Computed values

Task: estimate the r2SCAN+rVV10 with HSE06 band edges result for the Ta interstitial (Ta(i)) in monoclinic arsenic selenide (optimal growth conditions for doping, Ta at -2.36 eV on a chemical-potential scale where the pure element is 0) (remark: a lower state may be missing; an unsure finite-size correction; not checked against measurements).
Answer: E_f(q = +5, EF = E_VBM) 0.96 eV and E_f(q = +4, EF = E_VBM) 0.89 eV

Task: estimate the HISS result for regular In-O bonding site near the all-amorphous interface of Al2O3 on InGaZnO4 (2.0 Å into the amorphous InGaZnO4 from interface 1, total charge 0, reaction: In-O + NH3 → In-NH2 + H-O) (remark: one path at one site in one model; the bonds that change differ from those named; an end point may not be fully relaxed; more than one step, with one saddle converged; not checked against measurements).
Answer: relative energy of the transition state (zero: separated neutral site and NH3 gas molecule) 1.13 eV

Q: What does B3LYP-D4/C-PCM give for the first intermediate in the aqueous oxidation of the Ga-As bond of Ga(OH)2(H2O)-AsH2 (a cluster model of GaAs) by H2O2 with H3O⁺ (3 further explicit waters, etchant at 1 mol/L, its parts already together, multistep oxidation; at this point: with the bond whole and no new group other than water on the metal after the oxidant has split)?
A: The Ga–As(leaving group) distance is 2.451 Å.

Q: What does r2SCAN on r2SCAN+rVV10 geometries give for a Mo atom (in ClMoO2; bonded to 2 O and Cl, and to Si of the surface) of the adsorbed product of the step Si-H* + MoO2Cl2 → Si-MoO2Cl* + HCl on Si0.5Ge0.5(100)-(2×1), with one H on each dimer atom (coverage 0.82 per nm²) (remark: one random arrangement of the alloy; the product may have lower forms)?
A: The initial-state Bader charge of Mo (no core hole) is 2.00 e.

Q: What does ωB97M-V//r2SCAN+rVV10 with a CCSD(T) cluster correction give for the reaction O-H* + SiMe3(NMe2) → O-SiMe3* + HNMe2 (first ligand exchange) on amorphous SiO2 with 4.1 OH/nm² (surface supercell of 1.45 nm²) (remark: not checked against measurements; one patch of a glass that a learned potential made)?
A: The binding energy before reaction (negative if bound) is -0.96 eV, the overall reaction energy, from separated reactants to separated products is -1.00 eV, the ΔE_rxn from the separated reactants to the adsorbed products, prior to desorption is -1.54 eV and the desorption energy of the gaseous product is 0.54 eV.

Q: What does r2SCAN+rVV10//rev-vdW-DF2 give for an adlayer of AlCl on the Al termination of Al3Ti(110) (A = 1.4 nm²) (remark: not checked against measurements)?
A: The average adsorption energy per adsorbate at a coverage of 0.7 nm⁻² (negative if bound) is -2.51 eV, the average adsorption energy per adsorbate at a coverage of 2.9 nm⁻² (negative if bound) is -2.48 eV, the average adsorption energy per adsorbate at a coverage of 5.7 nm⁻² (negative if bound) is -2.42 eV, the average adsorption energy per adsorbate at a coverage of 7.1 nm⁻² (negative if bound) is -2.39 eV and the average adsorption energy per adsorbate at a coverage of 10.0 nm⁻² (negative if bound) is -2.21 eV.

Q: What does optB88-vdW//rev-vdW-DF2 give for the reaction Si2H6* + Cl* → SiH3SiH2* + HCl* on Si-terminated MnP-type RhSi(011) (axes b < a < c) (remark: the same calculation in rev-vdW-DF2 missed its lab check; a lower minimum lies just before the saddle; further bonds break past the saddle)?
A: The activation energy relative to the separately adsorbed reactants is 1.20 eV.

Task: estimate the B3LYP-D4/C-PCM result for the intermediate in the aqueous cleavage of the Ge-Ge bond of Ge(GeH3)2(OH)-GeH3 (a cluster model of germanium) by F⁻ (3 further explicit waters, etchant at 1 mol/L, direct path with no adduct; at this point: with the bond broken and a new group on the center).
Answer: Ge(central)–Ge(leaving) bond length 4.190 Å, Ge–F distance to the incoming group 1.829 Å and ∠(new ligand–central atom–leaving group) 164 degrees